formula	space group	case	functional	remark	result
HfO$_{2}$	Pca2$_{1}$	Ar interstitial (Ar$_\text{i}$)	r²SCAN with HSE06 band edges	the carriers may be the host's own; a lower state may be missing; a charge may not be stable	highest stable charge state 4 e
α-quartz SiO2	P3221	N on O's site next to N on O's site, charge +1, spin 1/2, about C1 symmetry, nucleus: O with 2 Si at 1.59 to 1.64 Å, 3.59 Å from the atom with the most spin	r²SCAN on HSE06 geometries	-	¹⁷O nuclear quadrupole coupling e²Qq/h -5.32 MHz; ∫(ρ↑ − ρ↓) dV over the atom's Voronoi cell 0.014 electrons
underdense amorphous InGaZnO$_{4}$ of density 4.75 g/cm³	-	O atom (bonded to 2 In and 1 Ga; 3.63 Å from the defect) at an O vacancy (charge +2; the missing O was bonded to 2 In and 1 Zn; nearest metals In at 2.5 Å, Zn at 2.6 Å, In at 2.7 Å, Ga at 3.3 Å and Ga at 3.6 Å)	r2SCAN meta-GGA	not checked against measurements; a learned potential made the glass; the structure isn't a minimum in HSE06; includes a lasting rearrangement of the glass; without the cell's charged background, about 0.2 eV higher per unit of positive charge; with the core hole its sign may differ	O 1s XPS binding energy shift (initial-state approximation) referenced to the mean of all O sites in the defect-free film -0.33 eV; O 1s BE shift (initial state only, same atom, defective minus pristine) 0.01 eV
an isolated pair of neutral Ne and Y atoms	-	lowest electronic state found	scalar-relativistic r²SCAN	-	ΔE from the lowest to the next-lowest electronic configuration found at R = 3 Å 0.10 eV; ΔE from the lowest to the next-lowest electronic configuration found at R = 3.25 Å 0.07 eV
bare Mo(110)	-	inhibitor layer of ethanol (bound by EtOH → C2H5O* + ½ H2), 1.54 nm² cell	r²SCAN+rVV10	this method missed its lab check on layers' densities and losses	reaction energy per newly adsorbed molecule as the surface density rises from 5.2 to 5.9 molecules/nm² -0.74 eV; reaction energy per newly adsorbed molecule as the surface density rises from 5.9 to 6.5 molecules/nm² -0.49 eV
Ru (0001), bare	-	reaction [C6H6N]* + HfCp2Cl2 → Cl* + [C6H6N]Hf(C5H5)2Cl* (HfCp2Cl2 = dichlorobis(cyclopentadienyl)hafnium) at a full inhibitor layer of aniline (bound by aniline → C6H6N* + ½ H2; 1.9 per nm²), 1.57 nm² periodic slab model	r²SCAN+rVV10	-	Bader charge on the reacting Ru atom in the transition state 0.08 e; Bader charge on the reacting N atom in the transition state -1.20 e; Bader charge on the reacting Hf atom in the transition state 2.25 e; Bader charge on the reacting Cl atom in the transition state -0.63 e
hydrogen-terminated silicon (100)-(2×1) with one hydrogen atom at each end of every dimer	-	gain peak (mostly the symmetric C-H stretch of CH3 bonded to Si) in the infrared difference spectrum (after less before, reacting groups only, field normal to the surface, 20 cm-1 line width) of the step Si-H* + SiMe3Cl → Si-SiMe3* + HCl, slab model with a cell area of 1.2 nm²	r²SCAN+rVV10	the product may have lower forms	harmonic vibrational frequency 3010 cm-1
loss of one H atom from adsorbed CH$_{3}$CH$_{2}$CH$_{2}$ to the Rh(211) surface, leaving CH$_{3}$CH$_{2}$CH* and H*	-	-	rev-vdW-DF2	-	transition-state C–H bond length for the bond being broken 1.64 angstrom; transition-state imaginary-mode wavenumber with immobile slab atoms, sign dropped 765 cm-1; net Bader charge of the adsorbate at the transition state -0.14 e; zero-point energy correction to the forward activation energy -0.11 eV
β-Si$_{3}$N$_{4}$(0001) with mixed OH/NH termination (6.0 and 6.0 groups per nm², respectively)	-	reaction O-H* + Ru(EtCp)2 → O-Ru(EtCp)* + EtCpH (Ru(EtCp)2 = bis(ethylcyclopentadienyl)ruthenium), 10 Pa gas pressure, 1.50 nm² cell	transition-state theory on optB88-vdW//r²SCAN+rVV10	r2SCAN+rVV10 missed its lab check on sticking probabilities; the slab has a lower form	log10 of net reaction events per site per second at 150 °C, disregarding competing reactions -14.9; log10 of net reaction events per site per second at 250 °C, disregarding competing reactions -11.0; log10 of net reaction events per site per second at 350 °C, disregarding competing reactions -8.4; log10 of net reaction events per site per second at 450 °C, disregarding competing reactions -6.6
HfZrO$_{4}$	Pc	O-site vacancy (VO), polar orthorhombic phase, Hf and Zr in alternate (001) planes, charge +1, spin 1/2, on the O site with 1 Hf and 2 Zr at a mean 2.11 Å, about C1 symmetry, nucleus: Hf with 7 O at 2.04 to 2.27 Å, 6.48 Å from the atom with the most spin	HSE06 hybrid DFT	the isotropic part lacks core polarization	¹⁷⁷Hf HFC principal value A$_{ii}$ (lowest in magnitude) 14.4 MHz; hafnium-177 hyperfine interaction tensor eigenvalue with the middle absolute value 14.8 MHz; ¹⁷⁷Hf A-tensor eigenvalue of largest magnitude 16.0 MHz
AlN	P63mc	wurtzite structure, in biaxial tension in (0001), equal strains in the plane, free along its normal	DFT (PBEsol)	-	average in-plane true stress at 0.8% biaxial strain 3.50 GPa; average in-plane true stress at 2% biaxial strain 8.32 GPa; average in-plane true stress at 4% biaxial strain 15.2 GPa; average in-plane true stress at 5% biaxial strain 17.9 GPa; average in-plane true stress at 6% biaxial strain 20.2 GPa; average in-plane true stress at 6.5% biaxial strain 20.9 GPa